## wurtzite GeSi [P63mc, No. 186]
r2SCAN results
energy of mixing from Si and Ge in the P63/mmc structure: 12.56 meV/atom

## GeSi7 [Cm, No. 8]
PBEsol results
energy of mixing from Si and Ge in the P63/mmc structure: 4.264 meV/atom

## SiGe3 [P3m1]
rev-vdW-DF2 results
energy of mixing from Si and Ge in the P63/mmc structure: 27.55 meV/atom